BaCaPtAl (R3m, #160); r2SCAN+rVV10; monolayer thickness excluding van der Waals radii: 3.94 Å; monolayer strain on release from the crystal: 2.4 %; center-to-center distance between adjacent layers in the bulk: 8.12 Å; closest atomic contact between neighboring layers: 4.55 Å
WMoS4 (P-6m2, #187), H interstitial (H_{i}); HSE; (+1/0) CTL above the VBM: 0.99 eV; (+1/0) CTL below the CBM: 0.38 eV; (0/-1) CTL above the VBM: 1.23 eV; (0/-1) CTL below the CBM: 0.14 eV
Ag4P2S7 (C2/c, #15), As incorporated on the S sublattice (AsS), atomic position 4e: 0, -0.0, 0.25; HSE; (+1/0) CTL above the VBM: 0.22 eV; (+1/0) CTL below the CBM: 2.68 eV; (0/-1) CTL above the VBM: 1.07 eV; (0/-1) CTL below the CBM: 1.83 eV
Cu2TiSe3 (C2/m, #12), Cu on the Ti site (CuTi); r2SCAN with HSE06 band edges (remark: further charges may be stable); number of unpaired spins in charge state -1: 0.00; number of unpaired spins in charge state -2: 1